Simulation summary

HSE predicts that HfH2Br2 in No. 115 has a theoretical energy gap of 2.5 eV.

HSE gives LiIn(CO3)2 in No. 15 a static dielectric constant ε0 of 10.

r²SCAN gives Nb5B6 in Cmmm a mass density of 7.40 g/cm^3, an energy relative to competing phases of 0 meV/atom, an E_coh of 7.14 eV/atom and a DOS(EF) of 0.27 per eV per atom.

r²SCAN predicts that K3V(O2)4 in I-42m has a max. k_t² of 1.5 %, a largest d33 over all crystal orientations of 8.6 pC/N, a piezoelectric coefficient e33 along the direction of its maximum of 0.27 C/m², a largest thin-film transverse piezoelectric coefficient e31,f of 0.59 C/m², a maximum longitudinal piezoelectric voltage coefficient of 104.0 mV m/N and a dh of 0.0 pC/N.

r2SCANh gives LiAlSiS4 in No. 16 a V/N of 20 Å³ per atom.

r²SCAN predicts that Sr2AuH2I in No. 99 has a V/N of 23 Å³ per atom.

r2SCAN with independent particles and HSE06's gap, at 589 nm predicts that Hg8Sb3O4F15 in No. 2 has a birefringence at 589 nm (if below the direct band gap) of 0.233 and a n at 589 nm (for ħω < direct Eg) of 1.92.

r²SCAN gives Rb2In5As in P4/nmm a magnetization M of 0.0 μB per atom.

HSE gives lithium sulfide (Li2S) in No. 62 a theoretical minimum direct band gap of 5.18 eV.

G0W0 with spin-orbit coupling gives Hg3Sb2Se6 in I-43m a theoretical energy gap of 2.6 eV.

HSE predicts that K2HfS2F2 in No. 15 has a theoretical minimum direct band gap of 3.83 eV.

DD-r2SCANH with spin-orbit coupling gives lithium palladium chloride (Li2PdCl6) in No. 162 a difference between the lowest direct and fundamental band gaps (E_dir − Eg) in DD-r2SCANH of 0.12 eV.